Formula & Symmetry & Method & Remark & top zone-centre optical mode [cm^-1] \\
\hline
AlGaNSb & R3m & MACE-MPA-0 (machine-learned potential) & doubtful: it relaxed to a cell whose proportions differ from the given one's by over 8%; without LO-TO splitting & 500 \\